{"compound": "Rb₂GeI₂Br₂", "space_group": "Fmm2, No. 42", "method": "r²SCAN+rVV10", "lowest optical vibration at Γ [cm⁻¹]": 34, "highest vibration at Γ, with the longitudinal shift [cm⁻¹]": 176, "mean frequency of the polar vibrations [cm⁻¹]": 66}
{"compound": "TiRh₅Ir₄", "space_group": "R3̄m, No. 166", "method": "r²SCAN", "volume [Å³/atom]": 14}
{"compound": "Hg₃In₂Se₆", "space_group": "R3, No. 146", "method": "HSE06", "calculated least direct gap [eV]": 0.95, "calculated band gap with spin-orbit coupling [eV]": 0.81}
{"compound": "Cs₂RbCl₂", "space_group": "R3̄m, No. 166", "method": "r²SCAN", "width of the clear window above the lowest plasmon [eV]": 5.35, "width of the hyperbolic range of photon energy [eV]": 0.85, "chroma C*": 23, "lightness L*": 22, "redness a*": -21, "yellowness b*": 7}